Within r2SCAN with half a core hole, an O atom (neighbours Zn at 1.92 Å (which has 4 O), Zn at 1.94 Å (4 O), Zn at 2.12 Å (4 O), In at 2.12 Å (5 O)) in a-InGaZnO₄ cooled at a rate of 3 × 10¹² K/s (pristine, quenched model 4, 1 eV broadening, energies calibrated against the measured ZnO peak) (remark: such values missed their lab check; a learned potential made the glass) is found to have an O K-edge XANES onset energy at σ = 0.25 Mb of 532.12 eV, an intensity-weighted mean energy of the O K-edge absorption (528–548 eV) of 538.90 eV and an O K-edge XAS peak position (only peak) of 535.5 eV.